First-principles data

## wurtzite GaN (P6_3mc), Ta_i, Δμi = 0 for all elements, relative to the elemental phases
r²SCAN with HSE06 band edges results
remark: a lower state may be missing; an unsure finite-size correction; the guest may have taken a host atom's site; not checked against measurements
midgap formation energy: 5.99 eV
stable charge state q at midgap EF: 3 e

## corundum-type Ga2O3, Nb_Ga, Δμi = 0 for all elements, relative to the elemental phases
HSE results
remark: a hybrid suits this metal reservoir poorly; not checked against measurements
midgap formation energy: -3.09 eV
stable charge state q at midgap EF: 2 e
defect formation energy ΔHD,q (q = +2, EF = EV): -7.73 eV
defect formation energy ΔHD,q (q = +1, EF = EV): -3.97 eV
defect formation energy ΔHD,q (q = 0, EF = EV): 0.64 eV

## wurtzite ZnO, As_O, Δμi = 0 for all elements, relative to the elemental phases
rev-vdW-DF2 with HSE06 band edges results
remark: not checked against measurements
midgap formation energy: 5.45 eV
stable charge state q at midgap EF: 1 e

## alpha-TeO2 (P4_12_12), Ta_Te, Δμi = 0 for all elements, relative to the elemental phases
rev-vdW-DF2 with HSE06 band edges results
remark: not checked against measurements
midgap formation energy: -5.11 eV
stable charge state q at midgap EF: 1 e

## sinoite (Si2ON2), Ar_i, Δμi = 0 for all elements, relative to the elemental phases
HSE results
remark: a lower state may be missing; not checked against measurements
midgap formation energy: 2.63 eV
defect formation energy ΔHD,q (q = 0, EF = EV): 2.63 eV

## zinc-blende GaAs (F-43m), C_As, Δμi = 0 for all elements, relative to the elemental phases
r²SCAN with HSE06 band edges results
remark: not checked against measurements
midgap formation energy: 2.44 eV
stable charge state q at midgap EF: -1 e

## ordered Ga0.125Al0.875N (Cm), Sn_Ga, atomically ordered alloy, each species in equilibrium with its pure elemental phase
HSE results
remark: not checked against measurements
midgap formation energy: 2.27 eV
stable charge state q at midgap EF: 1 e
defect formation energy ΔHD,q (q = +1, EF = EV): -0.34 eV
defect formation energy ΔHD,q (q = -1, EF = EV): 8.63 eV

## diamond (C), Ag_C, Δμi = 0 for all elements, relative to the elemental phases
r²SCAN with HSE06 band edges results
remark: not converged with the cell's size; not checked against measurements
midgap formation energy: 14.59 eV
stable charge state q at midgap EF: 0.00 e

## ZnInGaO4 (R3m), Hf_In, Δμi = 0 for all elements, relative to the elemental phases
rev-vdW-DF2 with HSE06 band edges results
remark: not checked against measurements
midgap formation energy: -5.98 eV
stable charge state q at midgap EF: 1 e

## cubic GaSb, Ru_i, Δμi = 0 for all elements, relative to the elemental phases
r²SCAN+rVV10 with HSE06 band edges results
remark: an unsure finite-size correction; a lower state may be missing; not checked against measurements
midgap formation energy: 2.46 eV
stable charge state q at midgap EF: 0.00 e

## B-Ta2O5, Mo_Ta, Δμi = 0 for all elements, relative to the elemental phases
rev-vdW-DF2 with HSE06 band edges results
remark: not checked against measurements
midgap formation energy: 2.97 eV
stable charge state q at midgap EF: 1 e

## baddeleyite (ZrO2), Mo_i, Δμi = 0 for all elements, relative to the elemental phases
HSE results
remark: a lower state may be missing; a hybrid suits this metal reservoir poorly; not checked against measurements
midgap formation energy: 2.63 eV
stable charge state q at midgap EF: 3 e
defect formation energy ΔHD,q (q = +5, EF = EV): -8.88 eV
defect formation energy ΔHD,q (q = +4, EF = EV): -7.16 eV
defect formation energy ΔHD,q (q = +3, EF = EV): -5.27 eV
defect formation energy ΔHD,q (q = +2, EF = EV): -2.43 eV

## periclase (MgO), Er_Mg, Δμi = 0 for all elements, relative to the elemental phases
HSE results
remark: the guest's 4f shell is frozen; not checked against measurements
midgap formation energy: -0.40 eV
stable charge state q at midgap EF: 1 e
defect formation energy ΔHD,q (q = +1, EF = EV): -3.67 eV

## orthorhombic Sb2Se3 (Pnma), B on Sb's site, on the 4c site with 6 Se neighbours at a mean 2.95 Å, with the pure elements as reservoirs
HSE results
remark: not checked against measurements
midgap formation energy: 1.04 eV
stable charge state q at midgap EF: 0.00 e
defect formation energy ΔHD,q (q = 0, EF = EV): 1.04 eV

## rutile (TiO2), Zn_i, Δμi = 0 for all elements, relative to the elemental phases
HSE results
remark: a lower state may be missing; not checked against measurements
midgap formation energy: -1.09 eV
stable charge state q at midgap EF: 2 e
defect formation energy ΔHD,q (q = +2, EF = EV): -4.50 eV
defect formation energy ΔHD,q (q = +1, EF = EV): -1.25 eV

## ordered Ge0.25Si0.75 (P-4m2), Ir_Ge, atomically ordered alloy, each species in equilibrium with its pure elemental phase
r²SCAN with HSE06 band edges results
remark: not checked against measurements
midgap formation energy: 0.34 eV
stable charge state q at midgap EF: 1 e

## bixbyite In2O3 (Ia-3), K_i, Δμi = 0 for all elements, relative to the elemental phases
r²SCAN with HSE06 band edges results
remark: a lower state may be missing; not checked against measurements
midgap formation energy: 1.34 eV
stable charge state q at midgap EF: 1 e

## tungstenite (WS2) (P6_3/mmc), Ru_W, Δμi = 0 for all elements, relative to the elemental phases
rev-vdW-DF2 with HSE06 band edges results
remark: not checked against measurements
midgap formation energy: 2.87 eV
stable charge state q at midgap EF: 0.00 e

## α-GeTe (R3m), Li_Ge, Δμi = 0 for all elements, relative to the elemental phases
r²SCAN+rVV10 with HSE06 band edges results
remark: not checked against measurements
midgap formation energy: -1.99 eV
stable charge state q at midgap EF: -1 e

## tetragonal SnO, K_Sn, Δμi = 0 for all elements, relative to the elemental phases
rev-vdW-DF2 with HSE06 band edges results
remark: an unsure finite-size correction; not converged with the cell's size; not checked against measurements
midgap formation energy: -0.73 eV
stable charge state q at midgap EF: -1 e

## h-BN (P6_3/mmc), Na_B, Δμi = 0 for all elements, relative to the elemental phases
rev-vdW-DF2 with HSE06 band edges results
remark: not converged with the cell's size; not checked against measurements
midgap formation energy: 7.43 eV
stable charge state q at midgap EF: -1 e

## 2H-MoS2 (P63/mmc), interstitial Na, with the pure elements as reservoirs
r²SCAN+rVV10 with HSE06 band edges results
remark: a lower state may be missing; not checked against measurements
midgap formation energy: -0.53 eV
stable charge state q at midgap EF: 1 e

## alpha-quartz SiO2, Se_O, Δμi = 0 for all elements, relative to the elemental phases
r²SCAN with HSE06 band edges results
remark: not converged with the cell's size; not checked against measurements
midgap formation energy: 5.07 eV
stable charge state q at midgap EF: 0.00 e

## zinc-blende InP (F-43m), Co on In's site, with the pure elements as reservoirs
r²SCAN+rVV10 with HSE06 band edges results
remark: not checked against measurements
midgap formation energy: 1.36 eV
stable charge state q at midgap EF: -1 e